Calculated properties

According to DD-PBE0, oxygen vacancy (V_O) in amorphous indium gallium zinc oxide with In:Ga:Zn = 1:3:6 (remark: a learned potential made the glass; may be too deep; leaves out levels buried in the valence band; some of its traps are shallow in r2SCAN, and may ionise in a larger cell) has an inter-site standard deviation of the occupied defect-state Kohn-Sham eigenvalue, charge 0 of 0.47 eV.

According to HISS, an O vacancy holding one H in amorphous In-Ga oxide (In:Ga = 1:2) (remark: a learned potential made the glass; not checked against measurements; leaves out levels buried in the valence band; some of its traps are shallow in r2SCAN, and may ionise in a larger cell) has an inter-site standard deviation of the occupied defect-state Kohn-Sham eigenvalue, charge -1 of 0.34 eV.